{"compound": "Ir(C2H4)2Cp adsorbed on Si-terminated IrSi(011) (axes b < a < c)", "method": "rev-vdW-DF2", "shortest bond from adsorbate Ir to surface Si [Å]": 2.43, "shortest bond from adsorbate Ir to surface Ir [Å]": 3.04, "shortest bond from adsorbate C to surface Ir [Å]": 2.18, "shortest bond from adsorbate C to surface Si [Å]": 1.89}